* a 5-atom Cu cluster on bare cubic TaN(100), distorted, lowest form found, unreacted with the surface: PBEsol (remark: the same calculation in r2SCAN+rVV10 missed its lab check; a soft, vacancy-free slab, unlike the real crystal) average adatom–adatom binding energy per atom of the cluster, isolated-adatom reference (positive = attractive) 0.76 eV, E_detach (one atom to an isolated adatom) 0.86 eV, per-atom energy with the bulk metal as zero 0.93 eV, binding energy per atom relative to free atoms (positive = bound) 3.15 eV, energy required to break up into separate 3- and 2-atom clusters on the surface 0.94 eV
* AlN(0001), with NH2 on three in four of the top Al atoms and NH3 on the rest, HfI4 adsorbed, 1.00 nm² cell, gas at 10 Pa: transition-state theory on optB88-vdW//r²SCAN+rVV10 (remark: not checked against measurements; the polar slab has an unscreened field) log10(equilibrium coverage) of the molecularly adsorbed species at 250 °C, as a fraction of sites and with reactions neglected -1.8
* CH3CH(CH2)NC(CH2)NC(CH3)CH3(ads) on NiSi(111) with Ni/Si termination: r²SCAN+rVV10//rev-vdW-DF2 (remark: the same calculation in rev-vdW-DF2 missed its lab check; the surface itself rearranges) ΔE_f (vs. CH4(g), NH3(g), H2(g)) 6.33 eV
* bare (0001)-oriented ruthenium surface, N atom (in C4H10NSi; bonded to 2 C and Si, and to Ru of the surface) of reacted SiH3(NEt2) (split into C4H10NSi (on Ru) and 3 × H (on Ru)), coverage 0.99 per nm²: r²SCAN+rVV10 (remark: other products may be lower) shortest N-C bond distance 1.48 Å, longest N–C bond 1.49 Å, d_N-Si 1.82 Å, N–Ru(surf) bond length 2.22 Å, z − z(top heavy atom of the adsorbate-free surface) 2.3 Å
* gaseous IrCp(CO)2: PBE0-D3(BJ) r_min(Ir–C), centre to ligand 1.841 Å, maximum Ir-C distance between the central atom and its ligands 2.286 Å, IAO charge on the central Ir 0.62 e, QTAIM charge on the central Ir 0.54 e
* amorphous In-Ga-Zn oxide (In:Ga:Zn = 4:1:1), O atom (bonded to 1 In, 1 Ga and 1 Zn at 1.80 to 2.13 Å), defect-free, quenched sample 1: r²SCAN with semicore states (remark: such values missed their lab check; a learned potential made the glass) ¹⁷O quadrupole coupling constant (C_Q) 4.67 MHz
* Zr-substituted anatase TiO2 (1 Zr on Ti sites per 8 formula units), (101) film at 0% biaxial strain, space group P-42m, the ideal anatase cell's axes: LDA (remark: not checked against measurements) lattice constant a 3.768 Å, b-axis lattice constant 3.768 Å, c 9.634 Å, V per formula unit 34.20 Å^3
* amorphous HfO2 with 6.7 OH/nm², reaction O-H* + Hf(OtBu)4 → O-Hf(OtBu)3* + tBuOH (Hf(OtBu)4 = tetrakis(tert-butoxo)hafnium) at a full inhibitor layer of butylphosphonic acid (bound by BuPO3H2 + OH* → PC4H10O3* + H2O; 3.3 per nm²), less one molecule per cell,, 1.19 nm² cell: r²SCAN+rVV10 (remark: a surface atom is drawn up, over an unknown barrier; an unconfirmed saddle; one patch of a glass that a learned potential made) shorter active H-O distance in the transition state 1.10 Å, longer forming-or-breaking H-O distance at the TS 1.35 Å, shorter active Hf-O distance in the transition state 2.16 Å, longer forming-or-breaking Hf-O distance at the TS 2.22 Å
* amorphous InGaZnO4 generated with a cooling rate of 3 K/ps, O atom (bonded to 2 In, 1 Ga and 1 Zn; 2.70 Å from the defect) at an O vacancy holding two H (charge 0; as two H on metals; the missing O was bonded to 1 In, 1 Ga and 1 Zn; nearest metals Zn at 2.1 Å, In at 2.1 Å, Zn at 2.7 Å, Ga at 3.0 Å and Ga at 3.1 Å): r2SCAN (remark: not checked against measurements; a learned potential made the glass; with the core hole its sign may differ) initial-state ΔBE(O 1s) vs. the O mean in the defect-free film -0.23 eV, initial-state oxygen 1s core-electron binding energy minus that of the same atom without the defect -0.16 eV
* amorphous indium-zinc oxide (1:2 In:Zn), In atom (neighbours O at 2.08, 2.16, 2.18, 2.21, 2.28 and 2.31 Å; nearest metal Zn at 3.04 Å; 4.99 Å from the defect) at an O vacancy (charge +1; the missing O was bonded to 4 Zn; nearest metals Zn at 1.9 Å, Zn at 1.9 Å, Zn at 2.0 Å, Zn at 2.4 Å and Zn at 3.4 Å): LAK on r²SCAN geometries (remark: not checked against measurements; a learned potential made the glass; it may ionize in a larger cell; the isotropic part lacks core polarization; this form is never the stable one in HSE06) isotropic part of the ¹¹⁵In hyperfine tensor 63.5 MHz, weakest principal hyperfine coupling to the indium-115 nucleus 61.9 MHz, ¹¹⁵In hyperfine coupling tensor principal component (intermediate in magnitude) 62.0 MHz, A_max(¹¹⁵In) (hyperfine principal value of largest magnitude) 66.5 MHz
* rutile (TiO2), hydrogen at an interstitial site paired with hydrogen at an interstitial site (H_i–H_i), charge +1, spin 1/2, about C1 symmetry, nucleus: H with 1 O at 0.98 Å, part of the defect, 6.18 Å from the atom with the most spin: HSE06 (remark: this charge is never the stable one) eigenvalue of A(¹H) closest to zero -0.18 MHz, ¹H A-tensor principal component of second-largest magnitude -0.40 MHz, largest-magnitude eigenvalue of A(¹H) 0.59 MHz
* gaseous TeO3⁻, doublet, anion of: tellurium trioxide: ωB97X-D3(BJ) Hirshfeld atomic charge of Te 0.51 e, Hirshfeld partial charge on each oxygen atom -0.50 e, Hirshfeld atomic spin population of tellurium 0.28, Hirshfeld spin population per O atom 0.24